Calculated properties

At the revPBE level, ScCu₂InO₄ [P2/m, #10] ((001) in-plane biaxial strain of -0.5%) shows a strain energy of 0.407 meV/atom and an average of the two in-plane principal stresses (tension taken as positive) of -0.927 GPa.
At the SCAN level, Pb₁₁Bi [Pmm2, #25] (under uniaxial strain of +1.6% in the [001] direction) (remark: doubtful: the k-mesh, or the interpolation on it, may be too coarse) shows a strain energy of 1.338 meV/atom and a tension-positive uniaxial stress of 0.836 GPa.
According to GFN1-xTB (tight binding), ordered Si₀.₂₅Ge₀.₇₅ [P4̄m2, #115] ((001) in-plane biaxial strain of +1.2%) has a strain energy of 2.316 meV/atom and an average of the two in-plane principal stresses (tension taken as positive) of 1.272 GPa.
At the rigid-ion Morse (force field) level, MgZnSn2O6 [R3] (+2.4% biaxial strain in the (0001) plane) shows a strain energy of 13.51 meV/atom and an average of the two in-plane principal stresses (tension taken as positive) of 7.705 GPa.
At the AM05 level, ordered Sc₀.₆Al₀.₄N [R3̄m, #166] ((0001) in-plane biaxial strain of -3%) shows a strain energy of 33.39 meV/atom and an average of the two in-plane principal stresses (tension taken as positive) of -18.38 GPa.
According to SevenNet-l3i5+D3(BJ) (machine-learned potential), ordered W₀.₅Mo₀.₅S₁.₅Se₀.₅ [P3m1, #156] ((0001) in-plane biaxial strain of -4.5%) has a strain energy of 62.95 meV/atom and an average of the two in-plane principal stresses (tension taken as positive) of -13.46 GPa.
According to PET-OMat-S+D3(BJ) (machine-learned potential), cinnabar (mercury(II) sulfide) ((0001) in-plane biaxial strain of -1%) has a strain energy of 0.578 meV/atom and an average of the two in-plane principal stresses (tension taken as positive) of -0.405 GPa.
According to DFT-LDA, indium orthophosphate [Pnma, #62] (under uniaxial strain of +1.2% in the [010] direction) has a strain energy of 0.734 meV/atom and a tension-positive uniaxial stress of 1.683 GPa.
According to PET-MAD-S 1.6 (machine-learned potential), double perovskite Cs₂KInF₆ (under +3% shear between [110] and [001]) has a strain energy of 0.642 meV/atom and a shear stress σs of 0.356 GPa.
According to PET-OMat-S (machine-learned potential), Ni2InSb [Pmma] (+2% uniaxial strain along [001], other dimensions held) has a strain energy of 2.856 meV/atom and a tension-positive uniaxial stress of 2.591 GPa.
At the MACE-MPA-0 (machine-learned potential) level, TaNb₅N₆ [P6̄m2, #187] ((0001) in-plane biaxial strain of +2.4%, no out-of-plane cell relaxation) shows a strain energy of 29.66 meV/atom and an average of the two in-plane principal stresses (tension taken as positive) of 17.45 GPa.
At the PET-MAD-S 1.6 (machine-learned potential) level, MgGa₂GeN₄ [I4̄, #82] ((110) in-plane biaxial strain of +1.5%) shows a strain energy of 6.372 meV/atom and an average of the two in-plane principal stresses (tension taken as positive) of 5.747 GPa.